Formula, Functional, Result
"Cu on Cu(100), at 380 K and 0.5 ML/s", VASP (PBE), terrace barrier 0.547 eV; log10 of the islands per cm² 12.51; seed left bare at 1 ML 27.7 %; atoms swapped into the seed 0.0 %
"homoepitaxial Pd(100) film grown at 0.5 ML/s, 440 K and +2% strain", VASP (PBE), terrace barrier 0.761 eV; descent barrier 0.899 eV; log10 of the islands per cm² 12.79; seed left bare at 1 ML 28.9 %; atoms swapped into the seed 0.0 %